crystal, space group, system, theory, remark, result
elemental silicon, -, "(Cr_i–Zn_Si) defect complex, charge +1, spin 3/2, about C3v symmetry, nucleus: Cr with 1 Zn at 2.45 Å and 9 Si at 2.57 to 2.87 Å, part of the defect and with the most spin", PBEsol on HSE06 geometries, may be spin-contaminated, atomic spin population (Voronoi partitioning) 2.721 electrons
monoclinic gallium sesquioxide, -, "(Zn_Ga–Ge_Ga) defect complex, charge +1, spin 1/2, on the Ga site with 4 O at a mean 1.84 Å and the Ga site with 4 O at a mean 1.84 Å, about C1 symmetry, nucleus: Ga with 6 O at 1.93 to 2.07 Å, 2.03 Å from the atom with the most spin", HSE06, -, atomic spin population (Voronoi partitioning) -0.005 electrons; s-orbital spin population in the atom's PAW sphere -0.003 electrons; local p-channel spin population (PAW-sphere projection) -0.005 electrons
rutile (titanium(IV) oxide), -, "Tc_Ti center, charge -2, spin 3/2, about Cs symmetry, nucleus: Ti with 6 O at 2.00 to 2.03 Å, 3.58 Å from the atom with the most spin", DD-PBE0 on HSE06 geometries, this charge is never the stable one, atomic spin population (Voronoi partitioning) 0.609 electrons
carbon, "Fd-3m, cubic", "Pt_C center, charge -1, spin 3/2, about Td symmetry, nucleus: C with 4 C at 1.54 Å, 4.62 Å from the atom with the most spin, mean of 4 alike", r²SCAN on HSE06 geometries, -, atomic spin population (Voronoi partitioning) 0.003 electrons
ordered Hf0.5Zr0.5O2, "Pc, monoclinic", "(F_O–Al_Hf) defect complex, polar orthorhombic phase, Hf and Zr in alternate (001) planes, charge -1, spin 1/2, on the O site with 2 Hf and 1 Zr at a mean 2.11 Å, about C1 symmetry, nucleus: Zr with 6 O at 2.05 to 2.25 Å and 1 F at 2.56 Å, with the most spin", HSE06, -, atomic spin population (Voronoi partitioning) 0.496 electrons; s-orbital spin population in the atom's PAW sphere 0.047 electrons; local p-channel spin population (PAW-sphere projection) 0.001 electrons; Nd↑ − Nd↓ in the atom's PAW sphere 0.358 electrons; f-electron spin density integrated over the atomic PAW sphere 0.001 electrons
alpha-quartz silicon(IV) oxide, "P3_221, trigonal", "(Zr_Si–B_Si) defect complex, charge 0, spin 1/2, about C1 symmetry, nucleus: Si with 4 O at 1.60 to 1.64 Å, 3.01 Å from the atom with the most spin", HSE06, -, atomic spin population (Voronoi partitioning) 0.000 electrons; s-orbital spin population in the atom's PAW sphere -0.001 electrons; local p-channel spin population (PAW-sphere projection) -0.003 electrons; Nd↑ − Nd↓ in the atom's PAW sphere 0.002 electrons
m-zirconium(IV) oxide, -, "(Si_Zr–Ca_Zr) defect complex, charge -1, spin 1/2, about C1 symmetry, nucleus: Si with 4 O at 1.62 to 1.69 Å, part of the defect, 3.0 Å from the atom with the most spin", DD-PBE0 on HSE06 geometries, this charge is never the stable one, atomic spin population (Voronoi partitioning) -0.003 electrons
polar orthorhombic hafnium(IV) oxide, "Pca2_1, orthorhombic", "(V_O–Al_Hf) defect complex, charge 0, spin 1/2, on the O site with 4 Hf at a mean 2.18 Å, about C1 symmetry, nucleus: Hf with 7 O at 2.06 to 2.25 Å, 3.75 Å from the atom with the most spin", DD-PBE0 on HSE06 geometries, the electron may be partly the host's own, atomic spin population (Voronoi partitioning) 0.005 electrons
bixbyite diindium trioxide, "Ia-3, cubic", "(Ti_In–N_O) defect complex, charge +1, spin 1/2, on the In site with 6 O at a mean 2.19 Å, about C1 symmetry, nucleus: Ti with 5 O at 1.90 to 2.19 Å and 1 N at 2.02 Å, part of the defect, 2.02 Å from the atom with the most spin", PBEsol on HSE06 geometries, this charge is never the stable one, atomic spin population (Voronoi partitioning) -0.020 electrons
4H-carborundum, -, "(S_C–O_C) defect complex, 4H polytype, charge +1, spin 1/2, on the hexagonal site of C and the hexagonal site of C, about C1 symmetry, nucleus: Si with 1 O at 1.87 Å, 2 C at 1.88 to 1.89 Å, 1 Si at 2.39 Å and 1 S at 2.48 Å, 3.1 Å from the atom with the most spin", HSE06, probably depends on the cell's size; sensitive to the k-mesh, atomic spin population (Voronoi partitioning) 0.048 electrons; s-orbital spin population in the atom's PAW sphere 0.004 electrons; local p-channel spin population (PAW-sphere projection) 0.017 electrons; Nd↑ − Nd↓ in the atom's PAW sphere 0.002 electrons
alpha-Al2O3, R-3c, "Ir on Al's site, charge +2, spin 1, about C1 symmetry, nucleus: Ir with 6 O at 1.87 to 1.98 Å, part of the defect and with the most spin", DD-PBE0 on HSE06 geometries, -, atomic spin population (Voronoi partitioning) 1.272 electrons
bixbyite yttrium sesquioxide, -, "(Hf_Y–F_O) defect complex, charge -1, spin 1/2, on the Y site with 6 O at a mean 2.28 Å, about C1 symmetry, nucleus: Y with 6 O at 2.24 to 2.38 Å, 3.71 Å from the atom with the most spin", HSE06, -, atomic spin population (Voronoi partitioning) 0.133 electrons; s-orbital spin population in the atom's PAW sphere 0.005 electrons; local p-channel spin population (PAW-sphere projection) 0.021 electrons; Nd↑ − Nd↓ in the atom's PAW sphere 0.061 electrons; f-electron spin density integrated over the atomic PAW sphere 0.005 electrons
wurtzite AlN, P63mc, "Hf on Al's site next to Sc on Al's site, charge -1, spin 1, about Cs symmetry, nucleus: Sc with 4 N at 2.09 to 2.15 Å, part of the defect, 2.79 Å from the atom with the most spin", PBEsol on HSE06 geometries, -, atomic spin population (Voronoi partitioning) 0.528 electrons
gallium monoarsenide, -, "(H_i–As_Ga) defect complex, charge 0, spin 1/2, about C3v symmetry, nucleus: Ga with 4 As at 2.45 to 2.46 Å, 6.05 Å from the atom with the most spin, mean of 6 alike", HSE06, this charge is never the stable one, atomic spin population (Voronoi partitioning) 0.006 electrons; s-orbital spin population in the atom's PAW sphere 0.002 electrons; local p-channel spin population (PAW-sphere projection) 0.003 electrons
hafnium(IV) silicate, "I4_1/amd, tetragonal", "(V_Si–Ti_Hf) defect complex, charge -3, spin 1/2, about Cs symmetry, nucleus: Hf with 8 O at 2.05 to 2.27 Å, 2.05 Å from the atom with the most spin", PBEsol on HSE06 geometries, -, atomic spin population (Voronoi partitioning) -0.002 electrons
zincblende Si0.5Ge0.5, "F-43m, cubic", "(O_i–P_Ge) defect complex, an ordered alloy, charge 0, spin 1/2, about Cs symmetry, nucleus: Si with 4 Ge at 2.40 to 2.41 Å, 5.98 Å from the atom with the most spin, mean of 2 alike", r²SCAN on HSE06 geometries, this charge is never the stable one; probably depends on the cell's size; sensitive to the k-mesh, atomic spin population (Voronoi partitioning) 0.019 electrons
hexagonal lanthanum sesquioxide, -, "Zr_La center, charge 0, spin 1/2, about Cs symmetry, nucleus: La with 7 O at 2.34 to 2.77 Å, 6.4 Å from the atom with the most spin, mean of 2 alike", DD-PBE0 on HSE06 geometries, this charge is never the stable one, atomic spin population (Voronoi partitioning) 0.003 electrons
rutile tin(IV) oxide, -, "(Al_Sn–Al_Sn) defect complex, charge 0, spin 1, about C1 symmetry, nucleus: Sn with 6 O at 2.02 to 2.26 Å, 4.86 Å from the atom with the most spin", r²SCAN on HSE06 geometries, -, atomic spin population (Voronoi partitioning) -0.006 electrons
gallium monophosphide, -, "As_Ga center, charge -1, spin 1/2, about C3v symmetry, nucleus: P with 3 Ga at 2.33 to 2.35 Å and 1 As at 2.42 Å, 2.42 Å from the atom with the most spin, mean of 3 alike", PBEsol on HSE06 geometries, a mean over unlike nuclei or directions, atomic spin population (Voronoi partitioning) 0.107 electrons
diamond-cubic Ge, Fd-3m, "Y on Ge's site, at the measured lattice, charge 0, spin 1/2, about C3v symmetry, nucleus: Y with 10 Ge at 2.69 to 3.58 Å, part of the defect, 3.58 Å from the atom with the most spin", DD-PBE0 on HSE06 geometries, this charge is never the stable one; probably depends on the cell's size; sensitive to the k-mesh, atomic spin population (Voronoi partitioning) 0.014 electrons
zinc monoxide, -, "(Al_Zn–Ag_Zn) defect complex, charge +1, spin 1/2, about C1 symmetry, nucleus: Zn with 4 O at 1.96 to 1.98 Å, 3.15 Å from the atom with the most spin", PBEsol on HSE06 geometries, -, atomic spin population (Voronoi partitioning) 0.016 electrons
gallium mononitride, -, "Mo_i center, charge +2, spin 1, about Cs symmetry, nucleus: Mo with 6 N at 2.08 to 2.43 Å and 5 Ga at 2.31 to 2.69 Å, part of the defect and with the most spin", PBEsol on HSE06 geometries, -, atomic spin population (Voronoi partitioning) 1.334 electrons